When Co1 Ir1 Nb2 Sn2 [Pm, monoclinic] is calculated with r²SCAN, the elastic constant (C46) is -5.9 GPa.
We ran r2SCAN+U on TiNb3(PO4)6 [P1] and found that its elastic constant (C44) is 38.8 GPa, its elastic constant (C55) is 36.7 GPa, its elastic constant (C66) is 47.8 GPa, its elastic constant (C14) is 13.8 GPa, its elastic constant (C15) is 4.7 GPa and its elastic constant (C16) is 0.5 GPa.
We ran r2SCAN+U on Al4 Mn13 O28 Sb2 Si2 [C2/m, monoclinic] and found that its elastic constant (C11) is 249 GPa, its elastic constant (C12) is 131 GPa, its elastic constant (C13) is 88.2 GPa, its elastic constant (C22) is 242 GPa, its elastic constant (C23) is 99.8 GPa and its elastic constant (C33) is 186 GPa.
When C13H9N3O2 [P21, monoclinic] is calculated with r2SCAN+rVV10, the elastic constant (C11) is 26.8 GPa, the elastic constant (C12) is 10.0 GPa, the elastic constant (C13) is 8.1 GPa, the elastic constant (C22) is 16.1 GPa, the elastic constant (C23) is 8.7 GPa and the elastic constant (C33) is 21.1 GPa.
When Ca2 Cr3 O8 [P-1, triclinic] is calculated with r2SCAN+U, the elastic constant (C45) is -3.6 GPa, the elastic constant (C46) is -17.3 GPa and the elastic constant (C56) is -0.3 GPa.
We ran r2SCAN+rVV10 on K2GeAs2 [Ibam] and found that its elastic constant (C44) is 2.9 GPa, its elastic constant (C55) is 10.6 GPa and its elastic constant (C66) is 10.6 GPa.
When Pt2 Rh1 [Immm, orthorhombic] is calculated with r²SCAN, the elastic constant (C44) is 126 GPa, the elastic constant (C55) is 64.8 GPa and the elastic constant (C66) is 129 GPa.
We ran r²SCAN on Y1 Zr1 [Pbcm, orthorhombic] and found that its elastic constant (C11) is 57.4 GPa, its elastic constant (C12) is 39.5 GPa, its elastic constant (C13) is 41.5 GPa, its elastic constant (C22) is 105 GPa, its elastic constant (C23) is 36.8 GPa and its elastic constant (C33) is 112 GPa.
When C10H14B2Cl4MnN2O4 [P-1, triclinic] is calculated with r2SCAN+rVV10, the elastic constant (C44) is 24.5 GPa, the elastic constant (C55) is 8.4 GPa, the elastic constant (C66) is 8.8 GPa, the elastic constant (C14) is -2.7 GPa, the elastic constant (C15) is -0.7 GPa and the elastic constant (C16) is 2.7 GPa.
When Al2 Ba1 S6 Si1 [P1, triclinic] is calculated with r²SCAN, the elastic constant (C24) is 2.1 GPa, the elastic constant (C25) is 2.3 GPa, the elastic constant (C26) is -8.2 GPa, the elastic constant (C34) is -2.5 GPa, the elastic constant (C35) is 6.4 GPa and the elastic constant (C36) is 2.2 GPa.
We ran r²SCAN on Ag3 Ni1 Y4 [P4/mmm, tetragonal] and found that its elastic constant (C11) is 114 GPa, its elastic constant (C12) is 53.3 GPa, its elastic constant (C13) is 60.1 GPa, its elastic constant (C33) is 109 GPa, its elastic constant (C44) is 29.0 GPa and its elastic constant (C66) is 31.6 GPa.
We ran r2SCAN+rVV10 on Al1 In1 Se3 Te1 Zn1 [P1, triclinic] and found that its elastic constant (C11) is 60.0 GPa, its elastic constant (C12) is 36.4 GPa, its elastic constant (C13) is 30.2 GPa, its elastic constant (C22) is 58.2 GPa, its elastic constant (C23) is 29.9 GPa and its elastic constant (C33) is 58.8 GPa.